Calculated properties

* Ca-Zn-In compound Ca6Zn5In in #65: r2SCAN Im ε_inter at ħω = 3 eV 5.9, Im ε_inter at ħω = 5 eV 4.1
* ZnTiV(PO4)3 in #9: r²SCAN+U shifted to the HSE06 gap refractive index extrapolated to infinite wavelength 1.81, ion-clamped dielectric constant 3.29, index of refraction at 589 nm 1.88, optical birefringence (λ → ∞) 0.067, optical birefringence at 589 nm 0.105, threshold energy for direct absorption of 1 per micrometer 2.68 eV
* rubidium sodium tin chloride (RbNa2Sn2Cl7) in #44, Mössbauer hyperfine parameters of 119Sn: r²SCAN+rVV10 δ(Sn) relative to CaSnO3 or SnO2 4.01 mm/s, electric quadrupole splitting at the tin nucleus 0.66 mm/s, main component V_zz of the EFG tensor at Sn -7.99 ×10²¹ V/m², η of the EFG at Sn 0.06
* lanthanum vanadium germanide (LaVGe3) in #194: r2SCAN average spin moment per V atom including induced moments 1.55 μB
* calcium gold germanide (CaAuGe2) in #63: r2SCAN N(E_F) 0.27 per eV per atom
* indium aluminum tin fluoride (InAlSnF6) in #8: r²SCAN+rVV10 formation energy per atom -2.9 eV atom⁻¹
* Ni2Zr3B2N3 in #139: r2SCAN magnetization M 0.0 μB/atom
* strontium silver aluminum silicide (Sr2AgAl4Si3) in #115: r2SCAN plasma frequency 4.28 eV, Fermi velocity v_F (rms) 6.59 ×10⁵ m/s, λ × ρ_0 20.8 ×10⁻¹⁶ Ω m², minimum plasma energy ħω_p 1.34 eV, highest plasma frequency ω_p in any direction 5.15 eV, product of bulk resistivity and mean free path (ρ_0λ) along the optimal axis 14.7 ×10⁻¹⁶ Ω m²
* Y3Ir2Si2 in Cmcm: r2SCAN first-neighbor distance r(Ir–Si) 2.44 angstrom, first-neighbor distance r(Y–Ir) 2.93 angstrom
* coffinite (uranium(IV) silicate): r²SCAN+U shifted to the HSE06 gap n(E ⊥ c) at 589 nm 1.91, refractive index along the c axis at 589 nm 1.95; vs expt.: refractive index = 1.83 (coffinite, at 589 nm, average index, synthetic)
* lead indium chromium fluoride (PbIn2CrF8) in #2: r²SCAN+U VBM offset between the two spin channels 0.87 eV, opposite-spin conduction band edge above the CBM 0.25 eV
* C5H3Br2N in Pnma: r²SCAN+rVV10 bromine 4p occupation number per atom 5.0, centroid of the occupied Br 4p PDOS (E_VBM = 0) -2.19 eV